{"formula": "MnTaO₃F", "sg": "Pc", "xc": "r2SCAN+U", "density [g/cm³]": 6.95, "energy above competing phases [meV/atom]": 24}
{"formula": "MnNi₃Be₂ intermetallic", "sg": "P4/mmm", "xc": "r2SCAN", "density [g/cm³]": 7.10, "energy above competing phases [meV/atom]": 7, "cohesive energy [eV/atom]": 4.53, "states at Fermi level [per eV per atom]": 0.20}
{"formula": "cobalt tantalum sulfide Co₂Ta₉S₆", "sg": "P-62m", "xc": "r2SCAN", "density [g/cm³]": 10.63, "energy above competing phases [meV/atom]": -30, "cohesive energy [eV/atom]": 6.64, "states at Fermi level [per eV per atom]": 0.39}
{"formula": "praseodymium nickel oxide PrNiO₃", "sg": "Pnma", "xc": "r2SCAN+U", "density [g/cm³]": 7.30, "energy above competing phases [meV/atom]": -47, "states at Fermi level [per eV per atom]": 0.04}
{"formula": "rubidium iron oxide RbFe₂O₄", "sg": "C2/m", "xc": "r2SCAN+U", "density [g/cm³]": 4.25, "energy above competing phases [meV/atom]": 85, "states at Fermi level [per eV per atom]": 0.37}
{"formula": "lutetium iridium boride LuIr₂B₂", "sg": "Fddd", "xc": "r2SCAN", "density [g/cm³]": 13.54, "cohesive energy [eV/atom]": 6.98, "states at Fermi level [per eV per atom]": 0.36}
{"formula": "SrIr₂In₂ intermetallic", "sg": "I4/mmm", "xc": "r2SCAN", "density [g/cm³]": 10.37, "energy above competing phases [meV/atom]": -7, "cohesive energy [eV/atom]": 4.59, "states at Fermi level [per eV per atom]": 0.39}
{"formula": "samarium rhodium boride SmRh₃B₂", "sg": "P6/mmm", "xc": "PBE", "density [g/cm³]": 9.87, "energy above competing phases [meV/atom]": 2, "states at Fermi level [per eV per atom]": 0.41}